Computed values

Q: What does DFT-HSE06 give for substitutional sodium on the aluminum site in 2H-aluminium nitride (charge +1, spin 3/2, about C3v symmetry, nucleus: Al with 4 N at 1.87 to 1.91 Å, 1.91 Å from the atom with the most spin, mean of 3 alike) (remark: the isotropic part lacks core polarization)?
A: The isotropic ²⁷Al HFCC is -7.86 MHz and the ²⁷Al dipolar hyperfine coupling b (A∥ = a_iso + 2b) is 0.40 MHz.

Task: estimate the PBEsol on HSE06 geometries result for substitutional hafnium on the aluminum site adjacent to substitutional zirconium on the aluminum site in α-aluminum(III) oxide (charge -1, spin 1/2, about C1 symmetry, nucleus: Al with 6 O at 1.82 to 1.99 Å, 3.23 Å from the atom with the most spin) (remark: the isotropic part lacks core polarization).
Answer: isotropic ²⁷Al HFCC 24.2 MHz and ²⁷Al dipolar hyperfine coupling b (A∥ = a_iso + 2b) 0.49 MHz